formula & space group & system & theory & remark & result \\
\hline
V$_3$Te$_2$ & No. 139 & - & PET-OMAD-S (machine-learned potential) & doubtful: it includes the strain energy of another functional's geometry & ΔE$_f$ -0.21 eV atom⁻¹ \\
KSrBrI$_2$ & No. 63 & neutral vacancy on the I sublattice, 30-atom supercell, referenced to the pure elements & GGA-PBEsol & - & ΔE$_f$ 3.70 eV \\
hexagonal InTi₄SiC₂ & P6̄m2 & - & GGA-PBEsol & - & mean atomic volume 13.6 A^3/atom \\
BaCaCdAsBi & No. 36 & - & PET-OMAD-S (machine-learned potential) & - & compression modulus 37 GPa \\
BaAl$_2$Ge$_2$ (101) surface & No. 139 & 8.1 Å slab & GGA-PBEsol & - & surface energy per unit area 0.73 J/m² \\
Co$_2$Ni$_2$Cu (10$\bar{1}$0) surface & No. 164 & 4.3 Å slab & PBEsol+SOC & - & surface energy per unit area 2.82 J/m² \\
La$_3$SnSb$_2$ & No. 71 & neutral interstitial O, supercell size: 30 atoms & r2SCAN meta-GGA & - & density of states within about 0.4 eV of the Fermi energy 0.539 states/eV per atom \\
RuAsSe & P21 & Ge substituting for As (site 1 of 2), 1 in 12 & r2SCAN meta-GGA & - & a 6.128 Å; lattice constant b 6.093 Å; c-axis lattice parameter 6.214 Å; mean dopant-site bond length (CN = 4) 2.466 Å; relative change in volume per atom 0.027 % \\
K$_2$AuI$_2$Br$_3$ & No. 1 & - & vdW-DF-cx & - & directional harmonic mean hole mass ⟨1/m$_h$*⟩⁻¹ 0.299 m0 \\
monoclinic ZnP$_2$ & - & Ag-for-Zn substitution (site 2 of 2), on 1 of 16 sublattice sites & r2SCAN meta-GGA & doubtful & substitution energy E$_{sub}$ 1.33 eV \\
Ga8AlInAs2P8 & C2 & - & r2SCAN meta-GGA & - & mean atomic volume 21.2 A^3/atom \\
TiCo2Si & - & (110) film, about 8 Å thick, with Ni for the outermost Co & r2SCAN meta-GGA & - & density of states within about 0.2 eV of the Fermi energy 0.341 states/eV per atom; spin polarization near the Fermi level 62.02 % \\
Au$_{12}$Cu$_3$Zn & No. 123 & - & GGA-PBEsol & - & compression modulus 168 GPa \\
GeI$_2$ & No. 166 & neutral I self-interstitial, supercell size: 36 atoms & r²SCAN+rVV10 & - & maximum atomic displacement in the host lattice 2.926 Å \\
Au3InSb2 & I4/mmm & (110) surface, 8.4 Å film & MACE-MPA-0 (machine-learned potential) & - & surface energy per unit area 0.29 J/m² \\
Ru5Rh & P-6m2 & - & GGA-PBEsol & - & mean atomic volume 13.3 A^3/atom \\
TaW2Mo2 & R-3m & Hf substituting for W, 1 in 14 & r2SCAN meta-GGA & - & density of states within about 0.4 eV of the Fermi energy 0.424 states/eV per atom \\
CoCu$_2$ (001) surface & No. 10 & 12.3 Å slab & HSE06 hybrid DFT & - & magnetization M 0.66 μB/atom \\
GeSi$_7$C$_7$Sn & No. 156 & Ga-for-Si substitution (site 4 of 7), on 1 of 21 sublattice sites & r²SCAN-L & doubtful: it includes the strain energy of another functional's geometry & substitution energy E$_{sub}$ -1.00 eV \\
ScPdGa (11$\bar{2}$0) surface & No. 187 & 13.1 Å slab & r2SCAN meta-GGA & - & average nearest-neighbour interatomic distance 2.626 Å; vertical distance between the film's topmost and bottommost nuclei 11.31 Å; shortest interatomic distance d$_{min}$ 2.484 Å \\
CuInGe$_2$O$_6$ & No. 146 & Pb-for-Cu substitution, on 1 of 4 sublattice sites & GGA-PBEsol & - & substitution energy E$_{sub}$ 0.23 eV \\
Ru$_2$Al$_3$ & No. 139 & Cu-for-Al substitution (next to 6 Al and 8 Ru), on 1 of 15 sublattice sites & r2SCAN meta-GGA & - & a 3.079 Å; c-axis lattice parameter 14.21 Å; mean dopant-site bond length (CN = 14) 2.778 Å; relative change in volume per atom -0.364 % \\
VCoNi$_2$Si$_5$ (010) surface & No. 44 & 7.6 Å slab & HSE06 hybrid DFT & doubtful: it includes the strain energy of another functional's geometry & surface energy per unit area 1.84 J/m² \\
ordered GaP$_{0.5}$Sb$_{0.5}$ (010) surface & No. 8 & 4.1 Å slab & HSE06 hybrid DFT & - & valence band maximum below the vacuum level 5.55 eV \\